Calculated properties

The reaction Zr* + 4 F* + 2 pyridine(g) → Zr vacancy + ZrF4(py)2(g) (py = pyridine) at a top Zr atom (originally bonded to 6 F) on β-ZrF₄ (1̄11) surface (periodic surface cell, 1.80 nm² in area) was studied in r2SCAN+rVV10 (remark: not checked against measurements), where its net reaction energy per atom removed equals 0.59 eV.
The reaction Hf* + 4 F* + Si(CH3)3(OCH3)(g) → Hf vacancy + HfF3(OCH3)(g) + SiF(CH3)3(g) at a top Hf atom (originally bonded to 5 F and 1 O) on non-crystalline HfO₂ with 6.7 F atoms per square nanometre (periodic surface cell, 1.19 nm² in area) was studied in rev-vdW-DF2//r2SCAN+rVV10 (remark: r2SCAN+rVV10 missed its lab check on which materials etch; one patch of a glass that a learned potential made; the surface is metastable, as it has a lower form), where its net reaction energy per atom removed equals 3.24 eV.
The reaction Hf* + 4 F* + 2 Sn(acac)2(g) → Hf vacancy + HfF2(acac)2(g) + 2 SnF(acac)(g) at a top Hf atom (originally bonded to 6 F) on (100) HfF₄ surface (periodic surface cell, 1.52 nm² in area) was studied in HSE06-D3(BJ)//r2SCAN+rVV10 (remark: r2SCAN+rVV10 missed its lab check on which materials etch), where its net reaction energy per atom removed equals 2.22 eV.
The reaction Al* + 3 F* + 3 HNMe2(g) → Al(NMe2)3(g) + 3 HF(g) at the added Al atom (originally bonded to 5 F) on α-AlF₃(011̄2) with a single AlF₃ ad-unit (periodic surface cell, 1.92 nm² in area) was studied in rev-vdW-DF2//r2SCAN+rVV10 (remark: r2SCAN+rVV10 missed its lab check on which materials etch), where its net reaction energy per atom removed equals 5.87 eV.
The reaction Ni* + 2 Cl* + 2 C2H6(g) → Ni vacancy + Ni(C2H5)2(g) + 2 HCl(g) at a top Ni atom (originally bonded to 5 Cl) on NiCl2(10-14) (1.44 nm² cell) was studied in rev-vdW-DF2//r2SCAN+rVV10 (remark: r2SCAN+rVV10 missed its lab check on which materials etch; its electronic state is in doubt), where its net reaction energy per atom removed equals 5.13 eV.
The reaction Al* + 3 F* + 3 SiBr4(g) → Al vacancy + AlBr3(g) + 3 SiFBr3(g) at a top Al atom (originally bonded to 3 F and 3 O) on fluorinated (0001)-oriented alpha-phase Al₂O₃, fluorine areal density 10.2×10¹⁴ cm⁻² (rebuilt surface structure, A_cell = 1.37 nm²) was studied in rev-vdW-DF2//r2SCAN+rVV10 (remark: r2SCAN+rVV10 missed its lab check on which materials etch; the starting site has a lower form; the surface has many rebuilt forms, and lower ones may exist), where its net reaction energy per atom removed equals 3.32 eV.
Within ωB97M-V//r2SCAN+rVV10, the etch reaction GaF3(s) + HNMe2(g) → GaF2(NMe2)(g) + HF(g) of GaF₃ bulk (space group R-3c) (remark: only r2SCAN+rVV10 has a lab check's verdict) is found to have a net reaction energy per atom removed of 2.96 eV.
The etch reaction HfF4(s) + PMe3(g) → HfF4(PMe3)(g) of HfF₄ bulk (space group C2/c) was studied in rev-vdW-DF2//r2SCAN+rVV10 (remark: only r2SCAN+rVV10 has a lab check's verdict), where its net reaction energy per atom removed equals 1.13 eV.
Within ωB97M-V//r2SCAN+rVV10, the reaction Al* + 3 F* + 3 Sn(acac)2(g) → Al vacancy + Al(acac)3(g) + 3 SnF(acac)(g) at a top Al atom (originally bonded to 4 F and 2 O) on amorphous AlOF (rebuilt surface structure, A_cell = 1.39 nm²) (remark: r2SCAN+rVV10 missed its lab check on which materials etch; one site of one small amorphous model) is found to have a net reaction energy per atom removed of 3.62 eV.
Within RPBE//r2SCAN+rVV10, the etch reaction InF3(s) + pyridine(g) → InF3(py)(g) (py = pyridine) of bulk InF3 (space group R-3c) (remark: only r2SCAN+rVV10 has a lab check's verdict) is found to have a net reaction energy per atom removed of 0.74 eV.
Within r2SCAN+rVV10, the reaction Zn* + 2 Hhfac(g) → Zn vacancy holding 2 H + Zn(hfac)2(g) at a top Zn atom (originally bonded to 3 O) on clean (101̄0)-oriented slab of wurtzite ZnO (periodic surface cell, 1.34 nm² in area) (remark: this method missed its lab check on which materials etch; a structure isn't fully relaxed) is found to have a net reaction energy per atom removed of -1.13 eV.
The reaction Co* + 2 Cl* + 2 H(Me2amd)(g) → Co vacancy + Co(Me2amd)2(g) + 2 HCl(g) (Me2amd = N,N'-dimethylacetamidinate) at a top Co atom (originally bonded to 5 Cl) on (101̄4) CoCl₂ surface (periodic surface cell, 1.49 nm² in area) was studied in HSE06-D3(BJ)//r2SCAN+rVV10 (remark: r2SCAN+rVV10 missed its lab check on which materials etch; another spin state is close in energy), where its net reaction energy per atom removed equals 3.98 eV.
Within ωB97M-V//r2SCAN+rVV10, the reaction Ga* + 3 HCl(g) + PMe3(g) → Ga vacancy holding 3 H + GaCl3(PMe3)(g) at a top Ga atom (originally bonded to 3 O) on unmodified β-Ga₂O₃(010) surface (periodic surface cell, 1.37 nm² in area) (remark: not checked against measurements; the surface is metastable, as it has a lower form) is found to have a net reaction energy per atom removed of -5.44 eV.
Within ωB97M-V//r2SCAN+rVV10, the reaction Y* + 3 F* + 2 Al(CH3)3(g) → Y vacancy + YF(CH3)2(g) + 2 AlF(CH3)2(g) at a top Y atom (originally bonded to 8 F) on (010) YF₃ surface (periodic surface cell, 1.66 nm² in area) (remark: r2SCAN+rVV10 missed its lab check on which materials etch) is found to have a net reaction energy per atom removed of 7.85 eV.
Within rev-vdW-DF2//r2SCAN+rVV10, the reaction La* + 3 F* + CO(g) → La vacancy + LaF3(CO)(g) at a top La atom (originally bonded to 9 F) on (0001) LaF₃ surface (periodic surface cell, 1.33 nm² in area) (remark: not checked against measurements) is found to have a net reaction energy per atom removed of 5.01 eV.